Crystal, Symmetry, System, Theory, Remark, Result
Gd-doped rocksalt Al₀.₇₅Sc₀.₂₅N with 8.33% of the cation sites substituted, -, "zero stress, one Al₃₂Sc₁₂Gd₄N₄₈ special quasirandom structure (SQS)", HSE06 on r2SCAN+rVV10 geometries, not checked against measurements; 4f levels left out, "VBM relative to wurtzite, aligned at the anions 1.03 eV; CBO with respect to the wurtzite phase (anion-aligned, positive if higher than in wurtzite) -1.18 eV"
S at the coincidence interface of Ir(111) with two sheets of graphene, -, "a single solute atom per 0.83 nm², 13:16 in-plane cell ratio, misoriented by 13.9°, graphene strained -0.5%/-0.5%", RPBE+D4, "not checked against measurements; an idealized interface, with no sites tried inside the graphene", "lowest segregation energy, referenced to a substitutional site in bulk Ir (negative values favour segregation) -3.39 eV"
amorphous indium gallium zinc oxide with an atomic ratio of In:Ga:Zn = 1:2:1, -, "O atom (bonded to 1 In and 2 Ga; 3.25 Å from the defect) at an O vacancy holding two H (charge +2; as one H on metal and a hydroxyl; the missing O was bonded to 1 In, 2 Ga and 1 Zn; nearest metals Ga at 1.7 Å, Ga at 2.2 Å, In at 2.4 Å, Zn at 2.5 Å and Zn at 3.6 Å)", LAK on r2SCAN geometries, such values missed their lab check; a learned potential made the glass, NQCC C_Q for ¹⁷O 4.94 MHz
gas-phase abstraction Ir(MeCp)(cod) + OH → Ir(cyclo[C(CH2)CHCHCHCH])(cod) + H2O, -, "cod: 1,5-cyclooctadiene", transition-state theory with Eckart tunneling on ωB97M-V//ωB97X-D3(BJ), "not checked against measurements; overstated, as the saddle lies below the reactants", log10 of the high-pressure-limit rate constant (cm³ molecule⁻¹ s⁻¹) at 100 °C -12.2; log10 of the high-pressure-limit rate constant (cm³ molecule⁻¹ s⁻¹) at 200 °C -12.5; log10 of the high-pressure-limit rate constant (cm³ molecule⁻¹ s⁻¹) at 300 °C -12.7; log10 of the high-pressure-limit rate constant (cm³ molecule⁻¹ s⁻¹) at 400 °C -12.8
the Hf vacancy on Al-terminated D022 Al3Hf(112), -, top atoms shifted to the lowest form found in the cut's own cell, RPBE + transition-state theory with r2SCAN vibrations, "the same calculation in r2SCAN missed its lab check on pure metals' adatoms; may not be converged with the cell's size; an unusually large prefactor, for which the harmonic approximation is untested", log10[Dd (cm²/s)] along [11-1] at T = 300 °C -36.2
orthorhombic hafnium silicide (HfSi), "Pnma, #62", V_HfV_Si, PBEsol + transition-state theory with r2SCAN vibrations, the same calculation in r2SCAN missed its lab check on diffusion in compounds; a lower path may exist, "log10 Dd ∥ a (defect diffusivity in cm²/s, T = 300 °C) -19.2"
N(CH₃)₂* ⟶ CH₃NCH₂* + H* at the Si-terminated (011) facet of IrSi (lattice constants b < a < c), -, -, harmonic transition-state theory on rev-vdW-DF2, this method missed its lab check on barriers, "log10(k1/s⁻¹), forward step, T = 200 °C 6.1; log10(k1/s⁻¹), forward step, T = 300 °C 7.2; log10(k1/s⁻¹), forward step, T = 400 °C 7.9; log10 kb (s⁻¹ per site, unit coverages) at 300 °C 9.6"
rutile TiO2, -, "(100) film at +2% biaxial strain, space group Pnn2, the ideal rutile cell's axes", DFT-PBEsol, "not checked against measurements; functionals disagree on how polar it is; the cell is polar, so this may be a frozen ferroelectric's response; undoped rutile TiO2 comes out much too soft", ionic polarization calculated from formal charges 24.0 μC cm⁻²